At the r2SCAN+rVV10 level, Ba2SrAl2P4 [C2/m, #12] shows a second-order elastic constant C11 of 93.1 GPa, a second-order elastic constant C12 of 20.7 GPa, a second-order elastic constant C13 of 21.5 GPa, a second-order elastic constant C22 of 106 GPa, a second-order elastic constant C23 of 27.9 GPa and a second-order elastic constant C33 of 92.6 GPa.
At the r2SCAN level, Zr4VRu5 [P4/mmm, #123] shows a second-order elastic constant C11 of 350 GPa, a second-order elastic constant C12 of 117 GPa, a second-order elastic constant C13 of 122 GPa, a second-order elastic constant C33 of 366 GPa, a second-order elastic constant C44 of 70.9 GPa and a second-order elastic constant C66 of 67.6 GPa.
At the r2SCAN+rVV10 level, Ga2TaNb2S6 [R32, #155] shows a second-order elastic constant C11 of 163 GPa, a second-order elastic constant C12 of 41.4 GPa, a second-order elastic constant C13 of 7.0 GPa, a second-order elastic constant C33 of 32.0 GPa, a second-order elastic constant C44 of 12.6 GPa and a second-order elastic constant C14 of -0.1 GPa.
According to r2SCAN, wolframite-type magnesium molybdate (remark: elastically unstable) has a second-order elastic constant C46 of -39.8 GPa.